Simulation summary

Calculations on the (001) surface of La2Sn2O7 (P-1) with r²SCAN (remark: with the H2O split) yield an adsorption energy of H2O on a metal or metalloid ion of -2.02 eV.
Calculations on Y$_{4}$As$_{3}$ (R$\bar{3}$m, #166) with r²SCAN+D4 yield a shear modulus of 36 GPa and a Young's modulus of 91 GPa.
With r²SCAN+D4, we obtain for Ti$_{2}$AsTe$_{2}$ (R$\bar{3}$m, #166) a density of 6.08 g/cm³, an energy above competing phases of -4 meV/atom and a states at Fermi level of 0.45 per eV per atom.
Calculations on AlVO$_{4}$ (P$\bar{1}$, #2) with HSE06 yield a computed band gap of 4.72 eV.